We ran LDA (VWN) on Ag1 Ca3 (space group P6̄m2) and found that its density of states within about 0.2 eV of the Fermi energy is 0.900 states/eV per atom.
We ran r2SCAN on N4 Ta1 Ti2 Zr1 (space group P2/m) and found that its density of states within about 0.2 eV of the Fermi energy is 0.413 states/eV per atom.